DFT results

Within RPBE, a single Ru adatom at a B step (with a triangular microfacet) of Ru(0001), with Zn in every third edge site (remark: functionals disagree on its spin; the added element's arrangement is assumed) is found to have a step-foot site energy referenced to the terrace of -0.404 eV. Within r2SCAN+rVV10, a single Rh adatom at a B step (with a triangular microfacet), with Ge in every second site of its edge, of Rh(111) (remark: the adatom is metastable, as it's lower once it enters or rearranges the surface; the slab's magnetism may be an artefact; the added element's arrangement is assumed) is found to have a step-foot site energy referenced to the terrace of -0.881 eV. Within r2SCAN+rVV10, one adsorbed Cu atom at a step along the close-packed direction of Cu(100) with an alternating Cu–Ge edge (remark: the added element's arrangement is assumed) is found to have a step-foot site energy referenced to the terrace of -0.334 eV. an isolated Cu adatom at a close-packed step edge of Al(100) was studied in RPBE, where its step-foot site energy referenced to the terrace equals -0.126 eV. Within r2SCAN+rVV10, a single Ir adatom at a B-type step on Ir(111) with Zn in every other edge site (remark: the adatom is metastable, as it's lower once it enters or rearranges the surface; the added element's arrangement is assumed) is found to have a step-foot site energy referenced to the terrace of -0.957 eV. Within PBEsol, an isolated Ag adatom at a close-packed step edge of W(110) is found to have a step-foot site energy referenced to the terrace of -0.398 eV. an isolated Ni adatom at a close-packed step edge of Mo(110) was studied in r2SCAN+rVV10 (remark: the slab's magnetism may be an artefact), where its step-foot site energy referenced to the terrace equals -0.542 eV. a single Cu atom adsorbed at an A-type, square-microfaceted step of Pt(111) was studied in RPBE, where its step-foot site energy referenced to the terrace equals -0.646 eV. Within r2SCAN+rVV10, a single Ru adatom at a close-packed step of fcc Co(100) (remark: the adatom is metastable, as it's lower once it enters or rearranges the surface) is found to have a step-foot site energy referenced to the terrace of -0.653 eV.